Simulation summary

Compound	Symmetry	System	Method	Result
AgCl3Na2	P-3m1	on the lattice of KNa2Cl3	DFT-LDA	stiffness matrix element C33 34.92 GPa; stiffness matrix element C44 9.57 GPa; VRH Poisson's ratio 0.294; longitudinal sound speed in the polycrystalline material 3.319 km/s; polycrystalline transverse sound velocity 1.792 km/s; elastic-constant Debye temperature T_D 209.5 K
C18H10Te4	P-1	-	SevenNet-0+D3(BJ) (machine-learned potential)	E_form 0.13 eV/atom
AlAu5	P4/mmm	+1.6% biaxial strain in the (001) plane, other dimensions held	DFT (PBEsol)	mean density of states in a window of roughly ±0.2 eV centred on E_F 0.296 states/eV per atom; strain-induced change in total energy 7.842 meV per atom; mean in-plane stress σ_∥ (positive = tensile) 4.444 GPa
Hf2S4Te2V	Cm	-	HSE03	net magnetic moment μ 0.19 μB/atom